AgCuAl2S4 in I-42m by PBEsol, with HSE06's band energies => electron mobility weighted by the density-of-states effective mass to the power 3/2 60 cm² V⁻¹ s⁻¹, mobility of electrons along the unique axis c of a uniaxial crystal 440 cm² V⁻¹ s⁻¹
CdZnSeS in R3m by PBEsol, with HSE06's band energies => electron mobility weighted by the density-of-states effective mass to the power 3/2 36 cm² V⁻¹ s⁻¹, mobility of electrons along the unique axis c of a uniaxial crystal 590 cm² V⁻¹ s⁻¹
TmBiO3 in R3c by PBEsol, with HSE06's band energies => electron mobility weighted by the density-of-states effective mass to the power 3/2 44 cm² V⁻¹ s⁻¹, electron mobility along the c axis 29 cm² V⁻¹ s⁻¹
MgSnN₂ in I4̄2d by PBEsol, with HSE06's band energies => electron mobility weighted by the density-of-states effective mass to the power 3/2 110 cm² V⁻¹ s⁻¹, electron mobility along the c axis 1200 cm² V⁻¹ s⁻¹